DFT results

Within r²SCAN, Fe3Ni2Cu3 (P4/mmm, No. 123) is found to have a B0 of 177 GPa. Mg2MnNi3 (R-3m) was studied in r²SCAN, where its B0 equals 115 GPa. Within r²SCAN, Li4Cu5O10 (C2/m) is found to have a B0 of 81 GPa. Fe2AlVO6 (R3, No. 146) was studied in r²SCAN+U, where its B0 equals 224 GPa.